Relaxed structures from a DFT study of the reaction B-N-H* + BCl3 → B-N-BCl2* + HCl (next cycle's ligand exchange; following N-H* + BCl3 → N-BCl2* + HCl and then N-BCl2* + NH3 → N-BCl(NH2)* + HCl and then N-BCl(NH2)* + NH3 → N-B(NH2)2* + HCl; the grafted B is bonded to one NH of the surface) on β-Si3N4(0001) with 6.0 NH2 and 6.0 NH per nm²

They can include metastable forms, forms that only their symmetry keeps from distorting, and reference structures, such as a clean host or a free molecule. Many lattices were held, and may come from another functional. Learned potentials proposed many of the starting structures, and made any amorphous part.

A slab (2 B, 3 Cl, 48 H, 71 N and 45 Si atoms), relaxed in r2SCAN+rVV10 with the first 60 atoms held:
169
Lattice="13.1581 0 0 -6.5791 11.3953 0 0 0 25" pbc="T T F"
H 10.907 0.976 6
H 6.859 1.361 6
H 1.971 1.461 6
H 4.328 4.775 6
H 0.28 5.159 6
H 8.55 5.26 6
H -2.251 8.573 6
H 6.859 8.958 6
H 1.971 9.058 6
H 4.546 1.866 6.36
H -0.657 2.727 6.36
H 9.268 3.005 6.359
H -2.033 5.664 6.36
H 5.922 6.525 6.36
H 2.69 6.803 6.359
H 4.546 9.463 6.36
H -0.657 10.323 6.36
H -3.89 10.602 6.359
N 8.772 0 7.197
Si 10.487 0.212 7.197
Si 7.731 1.378 7.197
Si 1.52 2.207 7.197
N -0.203 2.392 7.197
N 4.609 2.426 7.197
N 8.752 2.779 7.197
N 2.193 3.798 7.197
Si 3.908 4.011 7.197
Si 1.152 5.177 7.197
Si 8.099 6.006 7.197
N -1.97 6.225 7.197
N 6.376 6.19 7.197
N 2.173 6.577 7.197
N -4.386 7.597 7.197
Si -2.672 7.809 7.197
Si 7.731 8.975 7.197
Si 1.52 9.804 7.197
N -0.203 9.989 7.197
N 4.609 10.023 7.197
N -4.406 10.375 7.197
N 4.386 0 8.649
N 10.985 1.02 8.649
N 1.97 1.372 8.649
N 6.782 1.406 8.649
Si 5.059 1.591 8.649
Si -1.152 2.42 8.649
Si 9.251 3.586 8.649
N -2.193 3.798 8.649
N 4.406 4.818 8.649
N 0.203 5.205 8.649
N 8.549 5.171 8.649
Si -1.52 5.39 8.649
Si 5.427 6.218 8.649
Si 2.672 7.384 8.649
N 4.386 7.597 8.649
N -2.173 8.617 8.649
N 1.97 8.969 8.649
N 6.782 9.003 8.649
Si 5.059 9.188 8.649
Si -1.152 10.017 8.649
Si -3.908 11.183 8.649
Si 10.491 0.201 10.101
Si 7.736 1.389 10.104
Si 1.504 2.208 10.102
N -0.222 2.391 10.095
N 4.619 2.414 10.092
N 8.76 2.79 10.096
N 2.192 3.799 10.131
Si 3.913 3.997 10.101
Si 1.158 5.19 10.103
Si 8.088 6.009 10.102
N -1.961 6.212 10.094
N 6.362 6.189 10.093
N 2.18 6.594 10.095
N -4.383 7.598 10.127
Si -2.663 7.798 10.104
Si 7.741 8.986 10.1
Si 1.503 9.802 10.105
N -0.22 9.987 10.095
N 4.617 10.011 10.093
N -4.401 10.39 10.092
N 2.192 11.393 10.14
Si 5.082 9.18 11.545
N 4.382 0 11.638
N 10.983 1.005 11.556
N 1.945 1.374 11.555
N 6.796 1.418 11.557
Si 5.074 1.584 11.553
Si -1.166 2.41 11.555
Si 9.247 3.607 11.551
N -2.193 3.802 11.647
N 4.409 4.801 11.554
N 0.216 5.224 11.556
N 8.536 5.18 11.555
Si -1.504 5.39 11.557
Si 5.419 6.203 11.554
Si 2.672 7.401 11.554
N 4.39 7.596 11.645
N -2.167 8.598 11.558
N 1.949 8.974 11.569
N 6.798 9.009 11.552
Si -1.167 10.007 11.556
Si -3.915 11.198 11.554
N -0.158 2.433 12.934
N 4.542 2.445 12.926
N 8.741 2.729 12.926
N 6.421 6.213 12.937
N -2.015 6.255 12.938
N 2.196 6.507 12.936
N -0.159 10.034 12.933
N 4.566 10.056 12.914
N -4.407 10.319 12.933
Si 10.487 0.23 13.027
Si 7.705 1.376 13.035
Si 1.536 2.206 13.02
Si 3.893 4.02 13.014
Si 1.143 5.156 13.02
Si 8.116 6.005 13.023
Si -2.679 7.828 13.029
Si 7.724 8.956 13.019
Si 1.526 9.817 13.028
N 8.773 0.013 13.223
N 2.19 3.796 13.178
N -4.385 7.593 13.182
H 4.116 1.812 13.605
H -0.485 3.127 13.609
H -2.403 5.619 13.634
H 2.984 6.398 13.582
H 6.077 6.886 13.623
H -3.648 10.273 13.617
H -0.51 10.689 13.635
H 9.358 2.901 13.711
H 4.313 9.42 13.664
H 1.802 7.909 14.243
N 6.683 1.328 14.405
H 12.017 1.265 14.44
N 2.097 1.372 14.418
N 4.333 4.923 14.424
N 0.144 5.097 14.425
N 8.653 5.169 14.441
N -2.25 8.732 14.429
N 1.955 8.901 14.434
N 6.718 8.897 14.424
N 11.068 0.912 14.501
H 5.969 2.042 14.464
H 5.316 5.132 14.542
H 1.813 0.411 14.55
H -0.506 5.854 14.587
H -1.281 8.951 14.614
H 6.147 9.708 14.625
H 8.201 4.295 14.679
H 10.501 1.556 15.041
H 7.087 1.156 15.318
H 2.06 1.89 15.286
H 3.945 4.542 15.279
H 0.614 4.826 15.279
H 8.718 5.755 15.265
H -2.739 8.485 15.279
H 7.19 8.583 15.263
H 2.3 11.182 15.265
B 2.471 9.185 15.717
H 3.675 10.911 16.027
N 2.677 10.661 16.071
H 2.814 7.244 16.483
N 2.888 8.233 16.651
Cl 8.842 1.75 17.188
B 2.073 11.281 17.381
Cl 0.292 10.814 17.455
H 3.129 8.485 17.597
Cl 3.025 10.694 18.841

A slab (2 B, 3 Cl, 48 H, 71 N and 45 Si atoms), relaxed in r2SCAN+rVV10 with the first 60 atoms held:
169
Lattice="13.1581 0 0 -6.5791 11.3953 0 0 0 25" pbc="T T F"
H 10.907 0.976 6
H 6.859 1.361 6
H 1.971 1.461 6
H 4.328 4.775 6
H 0.28 5.159 6
H 8.55 5.26 6
H -2.251 8.573 6
H 6.859 8.958 6
H 1.971 9.058 6
H 4.546 1.866 6.36
H -0.657 2.727 6.36
H 9.268 3.005 6.359
H -2.033 5.664 6.36
H 5.922 6.525 6.36
H 2.69 6.803 6.359
H 4.546 9.463 6.36
H -0.657 10.323 6.36
H -3.89 10.602 6.359
N 8.772 0 7.197
Si 10.487 0.212 7.197
Si 7.731 1.378 7.197
Si 1.52 2.207 7.197
N -0.203 2.392 7.197
N 4.609 2.426 7.197
N 8.752 2.779 7.197
N 2.193 3.798 7.197
Si 3.908 4.011 7.197
Si 1.152 5.177 7.197
Si 8.099 6.006 7.197
N -1.97 6.225 7.197
N 6.376 6.19 7.197
N 2.173 6.577 7.197
N -4.386 7.597 7.197
Si -2.672 7.809 7.197
Si 7.731 8.975 7.197
Si 1.52 9.804 7.197
N -0.203 9.989 7.197
N 4.609 10.023 7.197
N -4.406 10.375 7.197
N 4.386 0 8.649
N 10.985 1.02 8.649
N 1.97 1.372 8.649
N 6.782 1.406 8.649
Si 5.059 1.591 8.649
Si -1.152 2.42 8.649
Si 9.251 3.586 8.649
N -2.193 3.798 8.649
N 4.406 4.818 8.649
N 0.203 5.205 8.649
N 8.549 5.171 8.649
Si -1.52 5.39 8.649
Si 5.427 6.218 8.649
Si 2.672 7.384 8.649
N 4.386 7.597 8.649
N -2.173 8.617 8.649
N 1.97 8.969 8.649
N 6.782 9.003 8.649
Si 5.059 9.188 8.649
Si -1.152 10.017 8.649
Si -3.908 11.183 8.649
Si 10.491 0.197 10.089
Si 7.734 1.386 10.104
Si 1.51 2.207 10.103
N -0.217 2.395 10.09
N 4.617 2.411 10.095
N 8.762 2.787 10.099
N 2.194 3.797 10.13
Si 3.915 3.997 10.103
Si 1.162 5.19 10.1
Si 8.085 6.008 10.104
N -1.961 6.217 10.091
N 6.359 6.187 10.096
N 2.182 6.592 10.093
N -4.387 7.597 10.128
Si -2.667 7.801 10.103
Si 7.738 8.986 10.105
Si 1.501 9.799 10.109
N -0.222 9.99 10.095
N 4.621 10.011 10.099
N -4.403 10.39 10.094
N 2.194 11.392 10.134
N 10.995 1.01 11.544
Si -1.165 2.43 11.537
N 4.375 0 11.643
N 1.931 1.369 11.56
N 6.792 1.41 11.557
Si 5.071 1.582 11.557
Si 9.247 3.608 11.552
N -2.192 3.811 11.633
N 4.41 4.795 11.558
N 0.218 5.216 11.553
N 8.534 5.179 11.56
Si -1.501 5.398 11.55
Si 5.416 6.2 11.558
Si 2.669 7.404 11.554
N 4.389 7.596 11.647
N -2.172 8.6 11.556
N 1.944 8.972 11.566
N 6.798 9.011 11.561
Si 5.084 9.176 11.556
Si -1.17 10.008 11.557
Si -3.922 11.193 11.561
Si 10.433 0.194 12.948
N 4.552 2.443 12.937
N -0.178 2.456 12.948
N 8.767 2.71 12.922
N 6.416 6.205 12.943
N -2.014 6.257 12.932
N 2.2 6.499 12.924
N -0.167 10.025 12.932
N 4.57 10.053 12.938
N -4.419 10.32 12.941
Si 7.706 1.372 13.033
Si 1.533 2.2 13.027
Si 3.892 4.016 13.021
Si 1.152 5.16 13.013
Si 8.111 6.009 13.026
Si -2.68 7.831 13.028
Si 7.717 8.953 13.038
Si 1.517 9.788 13.051
N 8.758 0.002 13.172
N 2.185 3.787 13.172
N -4.383 7.591 13.176
H -0.428 3.259 13.54
H 4.145 1.808 13.625
H -2.367 5.616 13.64
H 2.968 6.428 13.595
H 6.082 6.893 13.621
H -3.674 10.301 13.639
H 4.217 9.422 13.657
H -0.53 10.648 13.653
H 9.142 3.102 13.777
H 11.99 1.545 14.047
H 1.794 7.925 14.317
N 11.143 1.024 14.389
N 6.738 1.343 14.445
N 2.062 1.367 14.432
N 4.315 4.921 14.429
N 0.142 5.088 14.41
N 8.627 5.16 14.45
N -2.243 8.72 14.432
N 6.729 8.84 14.441
N 1.984 8.915 14.436
H 1.742 0.421 14.591
H 6.035 2.061 14.55
H 5.288 5.166 14.556
H -0.493 5.859 14.57
H -1.268 8.903 14.625
H 6.097 9.575 14.725
H 8.05 4.394 14.776
H 10.535 1.661 14.917
H 11.465 0.355 15.127
H 8.836 5.763 15.236
H 7.198 1.146 15.327
H 2.035 1.904 15.289
H 3.913 4.57 15.289
H 0.618 4.837 15.268
H -2.751 8.502 15.278
H 7.19 8.466 15.261
H 2.259 11.267 15.417
B 2.553 9.263 15.73
N 2.657 10.639 16.097
H 3.083 7.268 16.295
N 3.031 8.232 16.573
Cl 5.331 11.034 17.009
Cl 9.619 1.784 17.057
B 3.344 11.288 17.205
H 3.376 8.422 17.5
Cl 2.953 10.706 18.894

A slab (2 B, 3 Cl, 48 H, 71 N and 45 Si atoms), relaxed in r2SCAN+rVV10 with the first 60 atoms held:
169
Lattice="13.1581 0 0 -6.5791 11.3953 0 0 0 25" pbc="T T F"
H 10.907 0.976 6
H 6.859 1.361 6
H 1.971 1.461 6
H 4.328 4.775 6
H 0.28 5.159 6
H 8.55 5.26 6
H -2.251 8.573 6
H 6.859 8.958 6
H 1.971 9.058 6
H 4.546 1.866 6.36
H -0.657 2.727 6.36
H 9.268 3.005 6.359
H -2.033 5.664 6.36
H 5.922 6.525 6.36
H 2.69 6.803 6.359
H 4.546 9.463 6.36
H -0.657 10.323 6.36
H -3.89 10.602 6.359
N 8.772 0 7.197
Si 10.487 0.212 7.197
Si 7.731 1.378 7.197
Si 1.52 2.207 7.197
N -0.203 2.392 7.197
N 4.609 2.426 7.197
N 8.752 2.779 7.197
N 2.193 3.798 7.197
Si 3.908 4.011 7.197
Si 1.152 5.177 7.197
Si 8.099 6.006 7.197
N -1.97 6.225 7.197
N 6.376 6.19 7.197
N 2.173 6.577 7.197
N -4.386 7.597 7.197
Si -2.672 7.809 7.197
Si 7.731 8.975 7.197
Si 1.52 9.804 7.197
N -0.203 9.989 7.197
N 4.609 10.023 7.197
N -4.406 10.375 7.197
N 4.386 0 8.649
N 10.985 1.02 8.649
N 1.97 1.372 8.649
N 6.782 1.406 8.649
Si 5.059 1.591 8.649
Si -1.152 2.42 8.649
Si 9.251 3.586 8.649
N -2.193 3.798 8.649
N 4.406 4.818 8.649
N 0.203 5.205 8.649
N 8.549 5.171 8.649
Si -1.52 5.39 8.649
Si 5.427 6.218 8.649
Si 2.672 7.384 8.649
N 4.386 7.597 8.649
N -2.173 8.617 8.649
N 1.97 8.969 8.649
N 6.782 9.003 8.649
Si 5.059 9.188 8.649
Si -1.152 10.017 8.649
Si -3.908 11.183 8.649
Si 10.491 0.197 10.088
Si 7.734 1.386 10.104
Si 1.51 2.207 10.102
N -0.217 2.395 10.091
N 4.616 2.412 10.095
N 8.763 2.787 10.099
N 2.194 3.797 10.13
Si 3.916 3.997 10.103
Si 1.162 5.189 10.1
Si 8.085 6.008 10.104
N -1.961 6.216 10.091
N 6.359 6.187 10.096
N 2.182 6.592 10.094
N -4.388 7.597 10.127
Si -2.668 7.801 10.103
Si 7.737 8.986 10.105
Si 1.501 9.799 10.108
N -0.221 9.99 10.095
N 4.62 10.01 10.099
N -4.403 10.39 10.094
N 2.195 11.392 10.134
N 10.995 1.01 11.544
Si -1.165 2.429 11.537
N 4.375 0.001 11.641
N 1.932 1.369 11.56
N 6.793 1.411 11.557
Si 5.072 1.583 11.557
Si 9.246 3.608 11.553
N -2.193 3.811 11.636
N 4.409 4.795 11.558
N 0.217 5.215 11.553
N 8.535 5.18 11.559
Si -1.501 5.398 11.551
Si 5.415 6.199 11.558
Si 2.669 7.404 11.555
N 4.388 7.595 11.647
N -2.172 8.6 11.555
N 1.944 8.972 11.566
N 6.798 9.013 11.561
Si 5.083 9.175 11.557
Si -1.171 10.008 11.556
Si -3.921 11.193 11.559
Si 10.434 0.193 12.946
N 4.554 2.445 12.936
N -0.178 2.453 12.949
N 8.761 2.712 12.923
N 6.417 6.205 12.942
N -2.01 6.258 12.933
N 2.196 6.503 12.926
N -0.168 10.028 12.93
N 4.567 10.051 12.94
N -4.416 10.319 12.94
Si 7.704 1.373 13.035
Si 1.535 2.201 13.026
Si 3.892 4.017 13.022
Si 1.151 5.16 13.013
Si 8.112 6.009 13.026
Si -2.679 7.831 13.027
Si 7.718 8.954 13.037
Si 1.515 9.789 13.049
N 8.759 0.002 13.172
N 2.184 3.788 13.172
N -4.382 7.592 13.175
H -0.432 3.254 13.541
H 4.154 1.812 13.629
H -2.359 5.618 13.644
H 2.964 6.432 13.598
H 6.081 6.889 13.624
H -3.667 10.294 13.634
H -0.532 10.653 13.649
H 4.204 9.421 13.655
H 9.139 3.102 13.779
H 11.998 1.528 14.052
H 1.784 7.929 14.321
N 11.143 1.018 14.391
N 6.738 1.333 14.446
N 2.063 1.366 14.431
N 4.312 4.924 14.427
N 0.143 5.084 14.413
N -2.242 8.719 14.433
N 6.734 8.845 14.443
N 1.975 8.919 14.439
N 8.628 5.165 14.451
H 1.757 0.414 14.573
H 6.044 2.055 14.575
H 5.283 5.166 14.57
H -0.478 5.861 14.593
H -1.266 8.899 14.626
H 6.102 9.581 14.723
H 8.056 4.398 14.784
H 10.54 1.67 14.909
H 11.446 0.349 15.139
H 8.838 5.772 15.234
H 7.184 1.084 15.321
H 2.005 1.893 15.293
H 3.883 4.609 15.288
H 0.614 4.799 15.262
H -2.745 8.487 15.279
H 7.204 8.482 15.263
H 2.308 11.284 15.344
B 2.41 9.288 15.779
N 2.556 10.672 16.107
H 2.697 7.289 16.48
N 2.703 8.266 16.711
Cl 9.592 1.828 17.023
Cl 5.24 11.014 17.027
B 3.252 11.325 17.205
H 2.978 8.473 17.657
Cl 2.832 10.79 18.901

A slab (2 B, 3 Cl, 48 H, 71 N and 45 Si atoms), relaxed in r2SCAN+rVV10 with the first 60 atoms held:
169
Lattice="13.1581 0 0 -6.5791 11.3953 0 0 0 25" pbc="T T F"
H 10.907 0.976 6
H 6.859 1.361 6
H 1.971 1.461 6
H 4.328 4.775 6
H 0.28 5.159 6
H 8.55 5.26 6
H -2.251 8.573 6
H 6.859 8.958 6
H 1.971 9.058 6
H 4.546 1.866 6.36
H -0.657 2.727 6.36
H 9.268 3.005 6.359
H -2.033 5.664 6.36
H 5.922 6.525 6.36
H 2.69 6.803 6.359
H 4.546 9.463 6.36
H -0.657 10.323 6.36
H -3.89 10.602 6.359
N 8.772 0 7.197
Si 10.487 0.212 7.197
Si 7.731 1.378 7.197
Si 1.52 2.207 7.197
N -0.203 2.392 7.197
N 4.609 2.426 7.197
N 8.752 2.779 7.197
N 2.193 3.798 7.197
Si 3.908 4.011 7.197
Si 1.152 5.177 7.197
Si 8.099 6.006 7.197
N -1.97 6.225 7.197
N 6.376 6.19 7.197
N 2.173 6.577 7.197
N -4.386 7.597 7.197
Si -2.672 7.809 7.197
Si 7.731 8.975 7.197
Si 1.52 9.804 7.197
N -0.203 9.989 7.197
N 4.609 10.023 7.197
N -4.406 10.375 7.197
N 4.386 0 8.649
N 10.985 1.02 8.649
N 1.97 1.372 8.649
N 6.782 1.406 8.649
Si 5.059 1.591 8.649
Si -1.152 2.42 8.649
Si 9.251 3.586 8.649
N -2.193 3.798 8.649
N 4.406 4.818 8.649
N 0.203 5.205 8.649
N 8.549 5.171 8.649
Si -1.52 5.39 8.649
Si 5.427 6.218 8.649
Si 2.672 7.384 8.649
N 4.386 7.597 8.649
N -2.173 8.617 8.649
N 1.97 8.969 8.649
N 6.782 9.003 8.649
Si 5.059 9.188 8.649
Si -1.152 10.017 8.649
Si -3.908 11.183 8.649
Si 10.491 0.198 10.091
Si 7.733 1.385 10.103
Si 1.509 2.207 10.104
N -0.218 2.395 10.09
N 4.616 2.411 10.094
N 8.762 2.785 10.097
N 2.194 3.799 10.128
Si 3.915 3.997 10.102
Si 1.163 5.191 10.1
Si 8.086 6.009 10.101
N -1.96 6.217 10.09
N 6.36 6.186 10.094
N 2.183 6.594 10.095
N -4.385 7.596 10.12
Si -2.666 7.801 10.102
Si 7.739 8.985 10.103
Si 1.501 9.799 10.109
N -0.221 9.989 10.095
N 4.621 10.012 10.101
N -4.404 10.39 10.094
N 2.193 11.391 10.137
N 10.982 1.018 11.544
Si -1.167 2.429 11.539
Si 9.248 3.608 11.547
N 1.934 1.373 11.56
N 6.79 1.408 11.555
Si 5.067 1.579 11.555
N -2.193 3.813 11.633
N 4.41 4.797 11.557
N 0.219 5.22 11.552
N 8.536 5.179 11.553
Si -1.499 5.399 11.55
Si 5.418 6.201 11.557
Si 2.675 7.403 11.557
N 4.392 7.598 11.648
N -2.169 8.599 11.553
N 1.949 8.973 11.571
N 6.801 8.999 11.555
Si 5.09 9.18 11.56
Si -1.172 10.007 11.556
Si -3.928 11.193 11.563
N -2.207 11.393 11.642
N 4.546 2.441 12.935
N -0.18 2.455 12.946
N 8.752 2.721 12.92
N 6.419 6.201 12.942
N -2.005 6.261 12.932
N 2.2 6.507 12.934
N -0.163 10.029 12.929
N 4.591 10.074 12.934
N -4.437 10.325 12.941
Si 10.445 0.206 12.963
Si 7.701 1.379 13.03
Si 1.528 2.198 13.031
Si 3.89 4.016 13.017
Si 1.152 5.161 13.014
Si 8.114 6.01 13.015
Si -2.68 7.833 13.025
Si 7.715 8.948 13.038
Si 1.521 9.796 13.045
N 8.76 0.009 13.194
N 2.184 3.789 13.168
N -4.378 7.587 13.154
H -0.434 3.253 13.541
H 4.124 1.805 13.614
H -2.347 5.622 13.646
H 2.983 6.405 13.586
H 6.088 6.9 13.613
H -0.534 10.649 13.647
H 4.42 9.474 13.737
H -3.726 10.356 13.671
H 9.106 3.138 13.773
H 11.935 1.576 14.088
H 1.866 7.926 14.296
N 11.099 1.041 14.414
N 2.059 1.373 14.442
N 6.718 1.352 14.432
N 4.312 4.925 14.422
N 0.141 5.083 14.411
N 8.626 5.164 14.448
N -2.243 8.716 14.431
N 6.729 8.8 14.434
H 6.001 2.057 14.525
N 1.972 8.926 14.452
H 5.281 5.179 14.555
H -0.481 5.858 14.596
H -1.269 8.886 14.639
H 1.634 0.479 14.661
H 8.011 4.435 14.791
H 10.465 1.683 14.887
H 6.281 9.611 14.867
H 11.509 0.39 15.209
H 8.843 5.788 15.217
H 7.208 8.318 15.187
H 7.144 1.13 15.322
H 2.041 1.947 15.277
H 3.892 4.602 15.284
H 0.598 4.772 15.258
H -2.78 8.543 15.27
H 2.228 11.269 15.286
B 2.262 9.289 15.813
N 2.322 10.716 16.134
H 2.534 7.328 16.565
Cl 5.841 11.014 16.587
N 2.473 8.304 16.794
Cl 9.234 1.852 17.122
B 9.194 0.055 17.274
H 2.779 8.529 17.725
Cl 2.793 10.795 18.889

A slab (2 B, 3 Cl, 48 H, 71 N and 45 Si atoms), relaxed in r2SCAN+rVV10 with the first 60 atoms held:
169
Lattice="13.1581 0 0 -6.5791 11.3953 0 0 0 25" pbc="T T F"
H 10.907 0.976 6
H 6.859 1.361 6
H 1.971 1.461 6
H 4.328 4.775 6
H 0.28 5.159 6
H 8.55 5.26 6
H -2.251 8.573 6
H 6.859 8.958 6
H 1.971 9.058 6
H 4.546 1.866 6.36
H -0.657 2.727 6.36
H 9.268 3.005 6.359
H -2.033 5.664 6.36
H 5.922 6.525 6.36
H 2.69 6.803 6.359
H 4.546 9.463 6.36
H -0.657 10.323 6.36
H -3.89 10.602 6.359
N 8.772 0 7.197
Si 10.487 0.212 7.197
Si 7.731 1.378 7.197
Si 1.52 2.207 7.197
N -0.203 2.392 7.197
N 4.609 2.426 7.197
N 8.752 2.779 7.197
N 2.193 3.798 7.197
Si 3.908 4.011 7.197
Si 1.152 5.177 7.197
Si 8.099 6.006 7.197
N -1.97 6.225 7.197
N 6.376 6.19 7.197
N 2.173 6.577 7.197
N -4.386 7.597 7.197
Si -2.672 7.809 7.197
Si 7.731 8.975 7.197
Si 1.52 9.804 7.197
N -0.203 9.989 7.197
N 4.609 10.023 7.197
N -4.406 10.375 7.197
N 4.386 0 8.649
N 10.985 1.02 8.649
N 1.97 1.372 8.649
N 6.782 1.406 8.649
Si 5.059 1.591 8.649
Si -1.152 2.42 8.649
Si 9.251 3.586 8.649
N -2.193 3.798 8.649
N 4.406 4.818 8.649
N 0.203 5.205 8.649
N 8.549 5.171 8.649
Si -1.52 5.39 8.649
Si 5.427 6.218 8.649
Si 2.672 7.384 8.649
N 4.386 7.597 8.649
N -2.173 8.617 8.649
N 1.97 8.969 8.649
N 6.782 9.003 8.649
Si 5.059 9.188 8.649
Si -1.152 10.017 8.649
Si -3.908 11.183 8.649
Si 10.492 0.201 10.103
Si 7.737 1.389 10.104
Si 1.503 2.207 10.103
N -0.222 2.39 10.096
N 4.619 2.414 10.093
N 8.761 2.79 10.095
N 2.192 3.798 10.133
Si 3.914 3.997 10.101
Si 1.159 5.189 10.102
Si 8.087 6.008 10.102
N -1.961 6.213 10.094
N 6.362 6.189 10.094
N 2.18 6.593 10.094
N -4.384 7.598 10.129
Si -2.663 7.799 10.104
Si 7.741 8.986 10.1
Si 1.503 9.802 10.105
N -0.22 9.987 10.094
N 4.618 10.011 10.093
N -4.4 10.389 10.093
N 2.192 11.392 10.141
Si 5.082 9.182 11.547
N 4.382 0 11.638
N 10.983 1.003 11.559
N 1.943 1.373 11.556
N 6.797 1.418 11.557
Si 5.075 1.584 11.553
Si -1.167 2.409 11.557
Si 9.247 3.606 11.55
N -2.193 3.802 11.648
N 4.411 4.801 11.555
N 0.216 5.223 11.556
N 8.534 5.179 11.556
Si -1.505 5.39 11.557
Si 5.419 6.203 11.554
Si 2.673 7.4 11.552
N 4.39 7.596 11.645
N -2.167 8.598 11.559
N 1.947 8.972 11.567
N 6.799 9.011 11.554
Si -1.168 10.007 11.555
Si -3.915 11.198 11.555
N -0.16 2.431 12.937
N 4.541 2.445 12.926
N 8.746 2.724 12.923
N 6.422 6.216 12.937
N -2.014 6.255 12.938
N 2.202 6.5 12.931
N -0.161 10.036 12.931
N 4.563 10.056 12.916
N -4.405 10.321 12.936
Si 10.484 0.23 13.034
Si 7.705 1.374 13.036
Si 1.534 2.204 13.021
Si 3.893 4.018 13.013
Si 1.144 5.153 13.017
Si 8.118 6.006 13.023
Si -2.677 7.829 13.03
Si 7.726 8.959 13.021
Si 1.523 9.815 13.026
N 8.77 0.008 13.233
N 2.189 3.793 13.18
N -4.384 7.594 13.186
H 4.117 1.809 13.604
H -0.485 3.128 13.61
H -2.403 5.619 13.634
H 2.991 6.39 13.575
H 6.079 6.893 13.621
H -3.647 10.278 13.619
H -0.512 10.692 13.632
H 9.381 2.875 13.698
H 4.307 9.42 13.664
H 1.797 7.887 14.198
N 6.682 1.335 14.405
N 2.096 1.373 14.422
N 4.332 4.921 14.423
N 0.147 5.101 14.424
N 8.657 5.168 14.438
N -2.243 8.731 14.43
N 1.947 8.876 14.416
N 6.72 8.904 14.426
N 11.046 0.921 14.508
H 11.986 1.3 14.469
H 5.974 2.052 14.472
H 5.314 5.136 14.538
H 1.801 0.417 14.563
H -0.498 5.864 14.581
H -1.272 8.95 14.606
H 6.145 9.714 14.62
H 8.22 4.283 14.661
H 10.455 1.519 15.073
H 7.079 1.137 15.315
H 2.062 1.902 15.284
H 3.948 4.541 15.28
H 0.624 4.842 15.278
H 8.706 5.747 15.267
H -2.719 8.475 15.285
H 7.19 8.597 15.269
H 2.345 11.133 15.289
B 2.447 9.12 15.708
N 2.66 10.585 16.104
H 3.659 10.812 16.153
H 2.758 7.157 16.425
N 2.844 8.14 16.622
Cl 8.724 1.632 17.273
Cl 0.182 10.67 17.317
B 1.959 11.162 17.388
H 3.059 8.362 17.582
Cl 2.812 10.529 18.888
